We ran r²SCAN on Cs3SbH2 (Pnma) and found that its volume is 38 Å3/atom.